Calculated properties

Q: What does DFT-HSE06 give for ordered Mg0.4Cd0.6Se0.4Te0.6 [Cm, monoclinic]?
A: The formation energy is -0.88 eV/atom.

Task: estimate the DFT-HSE06 result for NaFeP [P4/nmm, tetragonal] (remark: doubtful: it includes the strain energy of another functional's geometry).
Answer: formation energy -0.05 eV/atom

Task: estimate the LDA+SOC result for a freestanding sheet of InBi2Se4 [R-3m, rhombohedral] (thickness 1 layer).
Answer: formation energy -0.27 eV/atom

Task: estimate the BEEF-vdW result for ordered BaAgCuSe1.5S0.5 [Cm, monoclinic].
Answer: formation energy -0.91 eV/atom

Q: What does SevenNet-0 (machine-learned potential) give for Nb5CoRu5Pt [Imm2, orthorhombic] (remark: doubtful: it relaxed to a cell whose proportions differ from the given one's by over 8%)?
A: The formation energy is -0.23 eV/atom.

Q: What does DFT-PBEsol give for Ti6CO2 [Pnnm]?
A: The formation energy is -1.53 eV/atom.

Task: estimate the MS0 result for Ba2DySbO6 [Fm-3m, cubic].
Answer: formation energy -2.82 eV/atom

Task: estimate the DFT-r2SCAN result for VTaC2 [C2/m].
Answer: formation energy -0.64 eV/atom

Task: estimate the DFT-PBEsol result for Ba3Ca3AsP5 [R3, rhombohedral].
Answer: formation energy -1.08 eV/atom

Task: estimate the MACE-MPA-0 (machine-learned potential) result for Ru4Co5 [I4/mmm, tetragonal].
Answer: formation energy 0.17 eV/atom

Task: estimate the DFT-PBEsol result for Cu3TaNbO8 [P1] (remark: not the ground state).
Answer: formation energy -1.71 eV/atom

Q: What does DFT-PBEsol give for Ti2ZnAl3 [P63/mmc, hexagonal]?
A: The formation energy is -0.34 eV/atom.

Q: What does DFT-HSE06 give for ordered NbMo0.5W0.5O5 [P-4m2, tetragonal] (remark: doubtful: it includes the strain energy of another functional's geometry)?
A: The formation energy is -2.30 eV/atom.

Q: What does MS0 give for Na2TlPO4 [I-42m, tetragonal]?
A: The formation energy is -2.08 eV/atom.

Q: What does MACE-MPA-0 (machine-learned potential) give for a sheet of VSe5 [Cmcm] (1 layer) (remark: doubtful: it includes the strain energy of another functional's geometry)?
A: The formation energy is -0.32 eV/atom.

Q: What does r2SCAN+rVV10 give for FeCoNi6 [Cmcm] (remark: doubtful: it includes the strain energy of another functional's geometry)?
A: The formation energy is -0.06 eV/atom.

Task: estimate the vdW-DF-cx result for PdGeS2Te [C2/m].
Answer: formation energy -0.36 eV/atom

Q: What does SevenNet-0 (machine-learned potential) give for LiUFe4P4 [Cmmm, orthorhombic]?
A: The formation energy is -0.78 eV/atom.

Task: estimate the MACE-MPA-0 (machine-learned potential) result for ScHfZnIn [P4mm, tetragonal].
Answer: formation energy -0.28 eV/atom

Q: What does PET-OMAD-S (machine-learned potential) give for Ta3C2 [R-3c, rhombohedral]?
A: The formation energy is -0.66 eV/atom.

Task: estimate the PET-MAD-S 1.6 (machine-learned potential) result for Sr2Ga2Ge [C2/m, monoclinic].
Answer: formation energy -0.59 eV/atom

Task: estimate the r2SCAN+D3(BJ)-ATM result for La3CuO6 [P2/m, monoclinic].
Answer: formation energy -3.00 eV/atom

Task: estimate the DFT-HSE06 result for SrTiNiAs2 [I-4m2, tetragonal] (remark: doubtful: it includes the strain energy of another functional's geometry).
Answer: formation energy -1.00 eV/atom

Task: estimate the DFT (LDA) result for RbIrPoO6 [P312, trigonal] (remark: doubtful: it includes the strain energy of another functional's geometry).
Answer: formation energy -1.22 eV/atom